At the rev-vdW-DF2 level, atomic O on the Ir(100) surface (1.7 O atoms/nm², most stable site) (remark: the real surface reconstructs, unlike this one) shows a frozen-host frequency of the lowest-lying of the three vibrational modes of the oxygen atom of 112 1/cm, a vibrational wavenumber of O in the frozen host (intermediate mode of three) of 435 1/cm and a frozen-host frequency of the hardest of the three vibrational modes of the oxygen atom of 524 1/cm.